Im-3m Li(100) on P4/mmm CoPt(001) | r²SCAN+rVV10 | work of separation: 3.27 J m-2 | shortest nearest-neighbour distance across the interface: 2.55 Å | work function difference (Li minus CoPt): -2.16 eV
P4/nmm BaHCl(001) on F-43m Li2AgSb(100) | r²SCAN+rVV10 with HSE06 band edges | hole barrier from BaHCl into Li2AgSb: -4.31 eV | electron barrier from Li2AgSb into BaHCl: -0.542 eV
F-43m BAs(110) with a Pnma Sb2Se3(100) overlayer | r²SCAN+rVV10 | work of separation: 0.385 J m-2 | shortest nearest-neighbour distance across the interface: 2.05 Å | interface dipole barrier: -0.516 eV
BaUSi2O8 (#63) | DFT (r2SCAN) | mean atomic volume: 14.9 Å3/atom
R-3m NaRhO2(0001) with a P6_3/mmc Zr(0001) overlayer | r²SCAN+rVV10 (remark: this method failed a lab check: work of separation) | work of separation: 0.866 J m-2
Fm-3m SnF3(100)/F-43m InP(110) heterojunction | r²SCAN+rVV10 with HSE06 band edges | hole barrier from SnF3 into InP: -2.17 eV | electron barrier from InP into SnF3: 0.418 eV
GaP–Al0.1875Ga0.8125As0.3125P0.6875 heterointerface, pseudomorphic on GaP(001) | HSE06 + spin-orbit coupling | electron barrier from GaP into Al0.1875Ga0.8125As0.3125P0.6875: -0.106 eV | hole barrier from GaP into Al0.1875Ga0.8125As0.3125P0.6875: -0.153 eV | theoretical E_g(GaP): 2.22 eV | theoretical E_g(Al0.1875Ga0.8125As0.3125P0.6875): 1.96 eV
Fm-3m Ag(100) on Fd-3m MgRh2O4(100) | r²SCAN+rVV10 with HSE06 band edges (remark: this method failed a lab check: a barrier's change between two metals on one substrate) | Φ_Bn: 1.81 eV | Φ_Bp: 1.31 eV
P-421m BaSe3(100) on F-43m SiC(110) | r²SCAN+rVV10 | work of separation: 1.27 J m-2 | shortest nearest-neighbour distance across the interface: 2.03 Å | interface dipole barrier: 0.307 eV
Ti3TaC4 (#221) | DFT (r2SCAN) | shear modulus G: 217 GPa | modulus of elasticity: 520 GPa
F-43m BeSe(100) with a Pca2_1 ZrO2(100) overlayer, lattice match 2 | r²SCAN+rVV10 | work of separation: 2.15 J m-2 | shortest nearest-neighbour distance across the interface: 1.61 Å | interface dipole barrier: -0.897 eV
In0.125Ga0.875As0.5P0.5/AlAs on GaAs(001) | HSE06 + spin-orbit coupling | electron barrier from In0.125Ga0.875As0.5P0.5 into AlAs: -0.0435 eV | hole barrier from In0.125Ga0.875As0.5P0.5 into AlAs: 0.407 eV | theoretical E_g(In0.125Ga0.875As0.5P0.5): 1.61 eV | theoretical E_g(AlAs): 1.97 eV
GaN–InxAl1−xN (x = 0.125) heterointerface, pseudomorphic on GaN(0001) | HSE06 + spin-orbit coupling | electron barrier from GaN into In0.125Al0.875N: 0.652 eV | theoretical E_g(GaN): 3.22 eV | theoretical E_g(In0.125Al0.875N): 4.34 eV
Fm-3m Pt(100) on P6/mmm LaGa2(10-12), fit 4 | r²SCAN+rVV10 | work of separation: 4.13 J m-2 | shortest nearest-neighbour distance across the interface: 2.42 Å | work function difference (Pt minus LaGa2): 3.14 eV
I-4 ZnGa2Se4(100)/R-3m Ba3P2O8(01-15) heterojunction | r²SCAN+rVV10 with HSE06 band edges | hole barrier from ZnGa2Se4 into Ba3P2O8: 0.297 eV | electron barrier from Ba3P2O8 into ZnGa2Se4: -4.33 eV
W(110) on ZnGa2O4(001) (spinel structure) | r²SCAN+rVV10 (remark: this method failed a lab check: a work of adhesion's change between two substrates) | work of separation: 1.59 J m-2 | work of adhesion (lesser of the work of separation and twice the metal surface energy): 1.59 J m-2 | contact angle: 126 deg
P6_3/mmc CuScO2(11-20) with an I-42m Ag2ZnSnS4(001) overlayer | r²SCAN+rVV10 | work of separation: 0.784 J m-2 | shortest nearest-neighbour distance across the interface: 2.32 Å | interface dipole barrier: 0.476 eV
R-3c Al2O3(01-12) with a Pnnm RuP2(010) overlayer | r²SCAN+rVV10 | work of separation: 0.774 J m-2 | shortest nearest-neighbour distance across the interface: 1.62 Å | interface dipole barrier: 1.14 eV
I4/mmm RbAgO(101) on C2/c Ta2O5(100) | r²SCAN+rVV10 with HSE06 band edges | hole barrier from RbAgO into Ta2O5: 3.66 eV | electron barrier from Ta2O5 into RbAgO: 1.85 eV
Pm-3m HfIr3(100) with an I4/mmm In(101) overlayer, lattice match 3 | r²SCAN+rVV10 | work of separation: 3.83 J m-2 | shortest nearest-neighbour distance across the interface: 2.67 Å | work function difference (In minus HfIr3): -1.13 eV
Sc3GaN (#221) | DFT (r2SCAN) | energy released on reaction with solid magnesium: 0.00 eV per Mg atom | first-step mass gain due to Mg uptake: 0.0 %
Pm-3m ScRh3(110) with a P4/mmm MnIr(112) overlayer | r²SCAN+rVV10 | work of separation: 5.56 J m-2 | shortest nearest-neighbour distance across the interface: 2.62 Å | work function difference (MnIr minus ScRh3): -0.153 eV
R-3 CaPtF6(01-12) with a Fm-3m Au(111) overlayer | r²SCAN+rVV10 | shortest nearest-neighbour distance across the interface: 2.58 Å | interface dipole barrier: -0.290 eV
P-6m2 GaSe(0001) with a P6_3/mmc Zr(0001) overlayer | r²SCAN+rVV10 (remark: this method failed a lab check: work of separation) | work of separation: 1.69 J m-2